First-principles data

DFT (r2SCAN) run on CaPdAs2 (Cmcm), (001) surface, 9.3 Å film finished: surface energy σ = 0.65 J/m²
r2SCAN+rVV10 run on cubic AlCuCoTa (110) (F-43m), 4.2 Å film finished: surface energy σ = 2.44 J/m²
optB88-vdW run on tetragonal Ir8V (110) (I4/mmm), 11.4 Å film (remark: doubtful: it includes the strain energy of another functional's geometry) finished: surface energy σ = 3.06 J/m²
DFT (r2SCAN) run on Cd3SSe2 (P63mc), (10-10) surface, 3.7 Å film finished: surface energy σ = 0.30 J/m²
SevenNet-l3i5 (machine-learned potential) run on CdZn3O4 (I-42m), (100) surface, 11.7 Å film finished: surface energy σ = 1.65 J/m²
hybrid DFT (HSE06) run on tetragonal CuAuYSi2 (100) (I-4m2), 12.1 Å film (remark: doubtful: it includes the strain energy of another functional's geometry) finished: surface energy σ = 1.52 J/m²
hybrid DFT (HSE06) run on tetragonal Al4Cu3Co (110) (P4/mmm), 10.3 Å film (remark: doubtful: it includes the strain energy of another functional's geometry) finished: surface energy σ = 1.19 J/m²
vdW-DF-C09 run on tetragonal GaReSi (110) (P4/nmm), 6.7 Å film (remark: doubtful: it includes the strain energy of another functional's geometry) finished: surface energy σ = 2.46 J/m²